Within ωB97M-V/SMD//B3LYP-D4 with no outer waters, [WF2(OH)2(H2O)2](aq) (distorted-octahedral geometry, triplet state) is found to have a minimum W–F Wiberg bond order of 0.55, a largest WBI among the W–F bonds of 0.56, a lowest W–OH WBI of 0.80, a maximum W–OH Wiberg bond index of 0.87, a lowest W–OH2 Wiberg bond index of 0.27 and a greatest W–Ow Wiberg index among the water ligands of 0.33.